Calculated properties

crystal & symmetry & system & theory & D(E) averaged from about 0.2 eV below to about 0.2 eV above E$_{F}$ [states/eV per atom] & ħω_p (directional average) [eV] & intraband plasma frequency ω$_{p}$ (E ∥ ab) [eV] & unscreened plasma frequency along c [eV] & mean ρ$_{0}$ × λ over crystal directions [10⁻¹⁶ Ω m²] & ab-plane ρ × λ [10⁻¹⁶ Ω m²] \\
\hline
CoGe$_{2}$Si$_{2}$W & P4/mmm, tetragonal & in the WMoGe$_{2}$Si$_{2}$ lattice & DFT-PBEsol & 0.390 & 4.193 & 4.608 & 3.203 & 17.11 & 15.26 \\